Calculated properties

Calculations on monoclinic SrMgBi4O8 (strontium magnesium bismuth oxide) (space group Cm) with r²SCAN+D3(BJ) yield a mean bond length between the Mg site and its 7 nearest neighbours of 2.430 Å.